Q: What does r2SCAN, from the optical spectrum give for Nd7ThB48 in P4/mmm?
A: The free-carrier plasma frequency ω_p is 5.31 eV.

Q: What does r2SCAN, from the optical spectrum give for Y14Cu2P6S7 in R-3m?
A: The free-carrier plasma frequency ω_p is 3.55 eV.

Task: estimate the r2SCAN, from the optical spectrum result for Ag3Ge15O26 in Pm (wavelength: 555, thickness: 200).
Answer: free-carrier plasma frequency ω_p 2.47 eV

Q: What does PBEsol, from the optical spectrum give for Ag3In8Ga in P422 (wavelength: 633, thickness: 10)?
A: The free-carrier plasma frequency ω_p is 6.79 eV.

Q: What does PBEsol, from the optical spectrum give for K2In2BiSb in P4/nmm (wavelength: 1550, thickness: 10)?
A: The free-carrier plasma frequency ω_p is 3.96 eV.

Task: estimate the PBEsol, from the optical spectrum result for NaSc2ZrO2N2 in R-3m (wavelength: 633, thickness: 10).
Answer: free-carrier plasma frequency ω_p 3.67 eV

Q: What does r2SCAN+rVV10, from the optical spectrum give for Mg5InAs in P4/mmm?
A: The free-carrier plasma frequency ω_p is 5.44 eV.

Task: estimate the r2SCAN, from the optical spectrum result for BaY2Te3 in P-3m1.
Answer: free-carrier plasma frequency ω_p 3.64 eV

Task: estimate the r2SCAN+rVV10, from the optical spectrum result for GaHfNBr in Pmmn.
Answer: free-carrier plasma frequency ω_p 4.80 eV

Q: What does r2SCAN, from the optical spectrum give for Li3Zr3Se4S2 in Fddd?
A: The free-carrier plasma frequency ω_p is 3.63 eV.

Task: estimate the r2SCAN+rVV10, from the optical spectrum result for Li17Mg5Pd7Ge7Te4 in R3m.
Answer: free-carrier plasma frequency ω_p 3.61 eV

Q: What does r2SCAN, from the optical spectrum give for TaWSe in P4/nmm?
A: The free-carrier plasma frequency ω_p is 4.12 eV.

Task: estimate the r2SCAN, from the optical spectrum result for KBaSr2Ca4Nb8O24 in Pmmm.
Answer: free-carrier plasma frequency ω_p 4.33 eV

Q: What does r2SCAN, from the optical spectrum give for Zr4S5 in C2/m?
A: The free-carrier plasma frequency ω_p is 3.08 eV.

Q: What does r2SCAN, from the optical spectrum give for YSiS in P31m?
A: The free-carrier plasma frequency ω_p is 2.44 eV.

Task: estimate the r2SCAN, from the optical spectrum result for PdScTe in F-43m (wavelength: 633, thickness: 10).
Answer: free-carrier plasma frequency ω_p 4.07 eV

Task: estimate the r2SCAN, from the optical spectrum result for LaB6 in Pm-3m.
Answer: free-carrier plasma frequency ω_p 5.54 eV
Measurements on LaB6 (Pm-3m) find a plasma energy of 4.2 eV (single crystal, conduction electrons, free-electron part of permittivity zero, Kramers-Kronig of reflectivity).

Q: What does r2SCAN, from the optical spectrum give for Zr9S in Fddd (wavelength: 633, thickness: 10)?
A: The free-carrier plasma frequency ω_p is 1.50 eV.

Q: What does r2SCAN, from the optical spectrum give for Cu2In5O4Cl4 in Pmmn?
A: The free-carrier plasma frequency ω_p is 3.04 eV.

Q: What does r2SCAN, from the optical spectrum give for Ca5Bi2O5 in P4/mmm?
A: The free-carrier plasma frequency ω_p is 5.15 eV.

Task: estimate the r2SCAN, from the optical spectrum result for LiGa2 in Imma.
Answer: free-carrier plasma frequency ω_p 5.51 eV

Q: What does r2SCAN, from the optical spectrum give for ScNiC2 in P4/nmm (wavelength: 633, thickness: 10)?
A: The free-carrier plasma frequency ω_p is 3.94 eV.

Q: What does r2SCAN, from the optical spectrum give for CaAl3 in P6_3/mmc?
A: The free-carrier plasma frequency ω_p is 4.19 eV.

Q: What does r2SCAN, from the optical spectrum give for La4Ir6O19 in I23 (wavelength: 633, thickness: 10)?
A: The free-carrier plasma frequency ω_p is 0.52 eV.